Calculated properties

DFT-PBEsol gives intermetallic Sr2NiCu [R3m] a formation enthalpy of -0.05 eV atom⁻¹.

r2SCAN+D3(BJ) gives Zr3SSe5 [P31m] a formation enthalpy of -1.63 eV atom⁻¹.

BEEF-vdW gives Ga4N2AsSb [Pmm2] a formation enthalpy of 0.02 eV atom⁻¹.

r2SCAN+SOC predicts that Ti4Cu [I4/mmm] has a formation enthalpy of -0.04 eV atom⁻¹.

DFT (LDA) predicts that Ga3N2As [P63mc] has a formation enthalpy of -0.32 eV atom⁻¹.

DFT-PBEsol gives ScPt7 [Fm-3m] a formation enthalpy of -0.52 eV atom⁻¹.

PET-OMAD-S (machine-learned potential) predicts that HgPbS [Pmn21] has a formation enthalpy of -0.25 eV atom⁻¹.

DFT-PBEsol predicts that intermetallic HfGaAl [P4/nmm] has a formation enthalpy of -0.42 eV atom⁻¹.